{"compound": "a-InGaZnO₄ (low density, 4.75 g/cc)", "system": "O atom (bonded to 2 In and 2 Zn; 2.64 Å from the defect) at an O vacancy holding two H (charge 0; as two H on metals; the missing O was bonded to 1 In and 3 Zn; nearest metals Zn at 1.9 Å, In at 2.0 Å, Zn at 2.1 Å, Zn at 2.9 Å and Zn at 3.1 Å)", "method": "LAK on r2SCAN geometries", "remark": "such values missed their lab check; a learned potential made the glass; the sign means little, as η is near 1", "C_Q(¹⁷O) [MHz]": 2.16}
{"compound": "dried amorphous SiO2, with strained, exposed Si and 1.4 free OH per nm²", "system": "reaction [C6H6N]* + Ru(tmm)(CO)3 → [C6H6N]Ru(tmm)(CO)2* + CO (Ru(tmm)(CO)3 = tricarbonyl(trimethylenemethane)ruthenium) at a full inhibitor layer of aniline (bound by aniline → C6H6N* + H*; 1.4 per nm²), less one molecule per cell,, 1.45 nm² cell", "method": "optB88-vdW//r2SCAN+rVV10", "remark": "not checked against measurements; an unconfirmed saddle; one patch of a glass that a learned potential made; the slab has a lower form", "E_TS relative to the separated reactants [eV]": 1.23, "E_TS − E_IS, with the adsorbed state as initial state (IS) [eV]": 2.07}